DFT results

clean (0001) facet of hexagonal La2O3, band of the antisymmetric La-O stretch of O bonded to three La and Si (2 modes per cell) at the reacting site after the step SiMe3(NMe2) → SiMe3* + NMe2*, slab model with a cell area of 1.2 nm² by r²SCAN+rVV10 (remark: the product may have lower forms; less sure, as it couples to atoms that were held) → band composition (share of the assigned motion) 61 %
lone Hf adatom at a step of Cu(100) whose edge runs along a close-packed row by transition-state theory on PBEsol with r²SCAN+rVV10's prefactor (remark: the same calculation in r2SCAN+rVV10 missed its lab check on barriers; the adatom is metastable, as it's lower once it enters or rearranges the surface; the prefactor is assumed, and may be tenfold off) → Γ_ex per path for step descent at 25 °C 2.3e+07 s⁻¹, Γ_ex per path for step descent at 100 °C 2.2e+08 s⁻¹, Γ_ex per path for step descent at 250 °C 2.9e+09 s⁻¹, Γ_ex per path for step descent at 400 °C 1.2e+10 s⁻¹